First-principles data

- (112̄0) ordered InP₀.₂As₀.₈ surface (space group R3m), d_slab = 8.6 Å: SevenNet-l3i5 (machine-learned potential) surface energy σ 0.4 J/m2
- (100) Ag1 Se1 Te2 surface (space group I4/mmm), d_slab = 5.8 Å: SevenNet-0 (machine-learned potential) surface energy σ 0.1 J/m2
- (001) pyrite-type SnO₂ surface (space group Pa3̄), d_slab = 10.3 Å: PBE surface energy σ 1.4 J/m2
- CuPt-ordered In2AsSb (space group R3m), (11-20) surface, 4.5 Å film: SevenNet-l3i5 (machine-learned potential) surface energy σ 0.3 J/m2
- (010) Mo5 Nb1 surface (space group Cmmm), d_slab = 20.0 Å: PET-OMAD-S (machine-learned potential) surface energy σ 3.0 J/m2
- gamma-TiCu (space group P4/nmm), (100) surface, 4.6 Å film: WC (remark: doubtful: it includes the strain energy of another functional's geometry) surface energy σ 2.3 J/m2
- (001) Nb1 P1 Zr1 surface (space group Pnma), d_slab = 4.1 Å: PBEsol surface energy σ 2.3 J/m2
- (112̄0) C2 Ta1 V1 surface (space group R3̄m), d_slab = 6.2 Å: PET-MAD-S 1.6 (machine-learned potential) surface energy σ 3.5 J/m2
- (010) As4 Sr3 surface (space group Fdd2), d_slab = 13.3 Å: WC (remark: doubtful: it includes the strain energy of another functional's geometry) surface energy σ 0.5 J/m2
- (001) ordered Mg₀.₅Zn₀.₅O surface (space group I4₁/amd), d_slab = 4.3 Å: PBEsol surface energy σ 0.9 J/m2
- (0001) hcp Hf surface, d_slab = 7.6 Å: PBEsol (remark: doubtful: it includes the strain energy of another functional's geometry) surface energy σ 2.0 J/m2
- rock-salt NaCl (space group Fm-3m), (001) surface, 11.2 Å film: vdW-DF-cx surface energy σ 0.3 J/m2; vs lab value: surface energy = 0.3 J/m² ((001) face, extrapolated to 0 K, cleavage or contact angle)
- (101̄0) ordered Hf₀.₅Zr₀.₅C surface (space group R3̄m), d_slab = 5.7 Å: PBE (remark: doubtful: it includes the strain energy of another functional's geometry) surface energy σ 3.8 J/m2
- InGa5P6 (space group Cm), (010) surface, 5.8 Å film: MACE-MPA-0 (machine-learned potential) surface energy σ 0.7 J/m2
- (111) L12 Fe₃Pd surface, d_slab = 8.6 Å: PBE surface energy σ 1.8 J/m2
- (110) Mn1 N1 V1 surface (space group I4₁md), d_slab = 4.2 Å: PET-OMat-S (machine-learned potential) surface energy σ 2.1 J/m2
- (010) O5 Ru1 W1 surface (space group Amm2), d_slab = 9.8 Å: PBEsol surface energy σ 1.0 J/m2
- (112̄0) C1 Ge2 Si3 surface (space group P3m1), d_slab = 3.6 Å: PBE (remark: doubtful: it includes the strain energy of another functional's geometry) surface energy σ 0.4 J/m2
- (110) rock salt CdS surface, d_slab = 5.7 Å: PBE (remark: doubtful: it includes the strain energy of another functional's geometry) surface energy σ 0.7 J/m2
- (112̄0) Al1 B1 N2 surface (space group R3m), d_slab = 8.5 Å: SevenNet-0 (machine-learned potential) surface energy σ 1.0 J/m2
- (112̄0) ordered Hf₀.₅Zr₀.₅N surface (space group P6̄m2), d_slab = 9.4 Å: PET-OMat-S (machine-learned potential) surface energy σ 1.9 J/m2
- (112̄0) C1 Hf1 W1 surface (space group P3m1), d_slab = 7.7 Å: PW91 (remark: doubtful: it includes the strain energy of another functional's geometry) surface energy σ 3.0 J/m2
- In3Ga2P3As2 (space group Cm), (010) surface, 4.1 Å film: PBE surface energy σ 0.4 J/m2
- (010) ordered Zr₀.₅Ti₀.₅N surface (space group C2/m), d_slab = 14.0 Å: SevenNet-l3i5 (machine-learned potential) surface energy σ 2.2 J/m2
- MnP-type NiSi (space group Pnma), (001) surface, 11.2 Å film: PET-OMAD-S (machine-learned potential) surface energy σ 2.0 J/m2
- (112̄0) CuPt-ordered GaP₀.₅As₀.₅ surface (space group R3m), d_slab = 3.9 Å: LDA surface energy σ 0.7 J/m2
- InGaNAs (space group P3m1), (11-20) surface, 3.8 Å film: PET-OMAD-S (machine-learned potential) surface energy σ 0.5 J/m2
- (010) monoclinic Ga₂S₃ surface, d_slab = 13.1 Å: PBE+D3(BJ) (remark: doubtful: it includes the strain energy of another functional's geometry) surface energy σ 0.6 J/m2
- (110) MgAgAs-type ScAuSn surface, d_slab = 9.2 Å: MACE-MPA-0+D3(BJ) (machine-learned potential) surface energy σ 1.5 J/m2
- (112̄0) As1 Ga2 N1 surface (space group P3m1), d_slab = 3.6 Å: PBEsol surface energy σ 0.2 J/m2
- (100) As2 Mo1 surface (space group C2/m), d_slab = 7.9 Å: MACE-MPA-0 (machine-learned potential) surface energy σ 1.4 J/m2
- (100) Ag1 Si4 surface (space group Fmmm), d_slab = 9.8 Å: vdW-DF-cx (remark: doubtful: it includes the strain energy of another functional's geometry) surface energy σ 0.6 J/m2